DFT results

Rb4P3 [Cmcm] | r2SCAN+rVV10 | P–P nearest-neighbor distance 2.18 Å | closest Rb–P contact distance 3.44 Å
Cr₃NiP₂ [Pmc2₁, #26] | DFT-r2SCAN | closest Ni–P contact distance 2.19 Å | closest Cr–P contact distance 2.28 Å
Ca3C3Te [P-6m2] | DFT-r2SCAN | C–C nearest-neighbor distance 1.33 Å | closest Ca–C contact distance 2.40 Å | closest Ca–Te contact distance 3.11 Å
ScNb₂C₂ [C2/c, #15] | DFT-r2SCAN | closest Nb–C contact distance 2.10 Å | closest Sc–C contact distance 2.28 Å